Computed values

## W2Fe (I4/mcm)
DFT-r2SCAN results
tungsten 5d density of states at the Fermi energy per eV per tungsten atom: 0.49
iron 3d density of states at the Fermi energy per eV per iron atom: 0.72

## K$_{3}$BiF$_{8}$ (#15)
DFT-r2SCAN results
mean Bader effective charge Q$_{B}$ of K: 0.91 e
mean Bader effective charge Q$_{B}$ of Bi: 3.01 e
mean Bader effective charge Q$_{B}$ of F: -0.72 e

## Sc$_{2}$VRu$_{3}$ (#65)
DFT-r2SCAN results
real part of the dielectric function at 633 nm: 4.8
ε″(633 nm): 40

## BaTe$_{5}$ (#65)
r2SCAN+rVV10 results
calculated energy gap including spin-orbit interaction: 0.00 eV

## C16H12Cl2N4Zn (P-1)
r2SCAN+rVV10 results
mean Zn Bader volume: 11.7 Å^3
mean C Bader volume: 9.9 Å^3
mean N Bader volume: 14.6 Å^3
mean H Bader volume: 6.4 Å^3
mean Cl Bader volume: 35.4 Å^3

## Pd$_{4}$Au$_{3}$Zn$_{2}$ (#12)
DFT-r2SCAN results
rigidity modulus: 31.9 GPa
Young's modulus: 89.6 GPa
lateral contraction ratio ν: 0.41
theoretical density: 13.7 g/cc
K: 159 GPa
universal elastic anisotropy (A$_{U}$): 2.8

## La$_{2}$Pt$_{4}$In$_{3}$Si (#115)
DFT-r2SCAN results
lanthanum 5d density of states at the Fermi energy per eV per lanthanum atom: 0.82
lanthanum 4f density of states at the Fermi energy per eV per lanthanum atom: 0.10
platinum 5d density of states at the Fermi energy per eV per platinum atom: 0.27
indium 5s density of states at the Fermi energy per eV per indium atom: 0.073
indium 5p density of states at the Fermi energy per eV per indium atom: 0.55
silicon 3p density of states at the Fermi energy per eV per silicon atom: 0.28

## Ba$_{3}$Fe$_{2}$SnO$_{9}$ (#164)
r2SCAN+U results
net spin moment: 0.54 μB per atom

## Ti$_{2}$Cu$_{3}$Al$_{3}$ (#47)
DFT-r2SCAN results
ratio of absorption cross-section to particle volume for a small sphere suspended in water at wavelengths of 400 to 700 nm: 17 μm²/μm³
ratio of absorption cross-section to particle volume for a small sphere suspended in water at wavelengths of 700 to 1350 nm: 7.0 μm²/μm³

## SrCaLaSbO6 (Pc)
DFT-r2SCAN results
5d-projected electron count per La site in the occupied bands: 1.2
mean energy of the filled lanthanum 5d states measured from the valence band edge: -1.97 eV
4f-projected electron count per La site in the occupied bands: 0.2
mean energy of the filled lanthanum 4f states measured from the valence band edge: -1.19 eV
5s-projected electron count per Sb site in the occupied bands: 0.7
mean energy of the filled antimony 5s states measured from the valence band edge: -6.94 eV

## Mg$_{2}$ZnIn$_{3}$ (#8)
DFT-r2SCAN results
ratio of absorption cross-section to particle volume for a small sphere suspended in water at wavelengths of 400 to 700 nm: 5.6 μm²/μm³
ratio of absorption cross-section to particle volume for a small sphere suspended in water at wavelengths of 700 to 1350 nm: 1.7 μm²/μm³

## RbAu (#221)
r2SCAN shifted to the HSE06 gap results
refractive index extrapolated to infinite wavelength: 2.53
optical permittivity ε$_{opt}$: 6.42
refractive index n (λ = 589 nm): 3.35
photon energy at which the direct absorption coefficient reaches 1 μm⁻¹: 1.83 eV
calculated absorption onset energy minus bandgap: 1.52 eV
photon energy at which the direct absorption coefficient reaches 10 μm⁻¹: 2.14 eV